Calculations on rhombohedral V₂Ru₂Ge (space group R-3m) with r2SCAN yield a nearest neighbours (Ru–Ge) of 2.56 Å and a nearest neighbours (V–Ru) of 2.56 Å.
With r2SCAN+rVV10, we obtain for LaYSe3 (space group Pnma) a nearest neighbours (Y–Se) of 2.87 Å and a nearest neighbours (La–Se) of 2.98 Å.
Calculations on rhombohedral BaAg₉In₂ (space group R-3m) with r2SCAN yield a nearest neighbours (Ag–Ag) of 2.74 Å, a nearest neighbours (Ag–In) of 3.21 Å and a nearest neighbours (Ba–Ag) of 3.29 Å.
With r2SCAN, we obtain for Sc3Mg2Pd (space group Cmmm) a nearest neighbours (Sc–Pd) of 2.74 Å and a nearest neighbours (Sc–Mg) of 2.95 Å.
With r2SCAN, we obtain for orthorhombic Y₂Co₃ (space group Cmce) a nearest neighbours (Co–Co) of 2.32 Å and a nearest neighbours (Y–Co) of 2.85 Å.
With r2SCAN+rVV10, we obtain for monoclinic CaSe₂ (space group C2/c) a nearest neighbours (Se–Se) of 2.44 Å and a nearest neighbours (Ca–Se) of 3.00 Å.
With r2SCAN+U, we obtain for trigonal RbMn₂PuBr₈ (space group P-3) a nearest neighbours (Mn–Br) of 2.43 Å, a nearest neighbours (Pu–Br) of 2.89 Å and a nearest neighbours (Rb–Br) of 4.00 Å.
Calculations on cubic MgZn₄In (space group F-43m) with r2SCAN yield a nearest neighbours (Zn–Zn) of 2.61 Å, a nearest neighbours (Mg–Zn) of 3.07 Å and a nearest neighbours (Zn–In) of 3.08 Å.
With r2SCAN, we obtain for orthorhombic MgIr₄B₃ (space group Pmmm) a nearest neighbours (Ir–B) of 2.11 Å and a nearest neighbours (Mg–Mg) of 2.82 Å.
Calculations on hexagonal Sr₂Mo₃As₃ (space group P-6m2) with r2SCAN yield a nearest neighbours (Mo–Mo) of 2.65 Å, a nearest neighbours (Mo–As) of 2.71 Å and a nearest neighbours (Sr–As) of 3.04 Å.
Calculations on Ti4Co2Al5 (space group P2/m) with r2SCAN yield a nearest neighbours (Ti–Co) of 2.41 Å, a nearest neighbours (Co–Al) of 2.54 Å and a nearest neighbours (Al–Al) of 2.68 Å.
Calculations on trigonal Ba₃Cu₂Zn₂Sb₄ (space group P-3m1) with r2SCAN+rVV10 yield a nearest neighbours (Cu–Sb) of 2.64 Å, a nearest neighbours (Zn–Sb) of 2.72 Å and a nearest neighbours (Ba–Sb) of 3.46 Å.
With r2SCAN+rVV10, we obtain for monoclinic RbGeCl₃ (space group P2₁/m) a nearest neighbours (Ge–Cl) of 2.31 Å and a nearest neighbours (Rb–Cl) of 3.34 Å.
Calculations on Sc4AgIn2Ga (space group R-3m) with r2SCAN yield a nearest neighbours (Sc–Ga) of 2.94 Å, a nearest neighbours (Sc–In) of 2.96 Å and a nearest neighbours (Sc–Ag) of 3.03 Å.
Calculations on monoclinic BaAuGeTe₃ (space group P2₁/m) with r2SCAN+rVV10 yield a nearest neighbours (Au–Te) of 2.75 Å, a nearest neighbours (Ge–Te) of 2.78 Å and a nearest neighbours (Ba–Te) of 3.49 Å.
Calculations on triclinic C₁₃H₁₃BrN₂O₄ (space group P-1) with r2SCAN+rVV10 yield a nearest neighbours (H–O) of 0.98 Å, a nearest neighbours (C–H) of 1.08 Å, a nearest neighbours (O–N) of 1.23 Å, a nearest neighbours (C–N) of 1.29 Å, a nearest neighbours (C–C) of 1.35 Å and a nearest neighbours (C–Br) of 1.91 Å.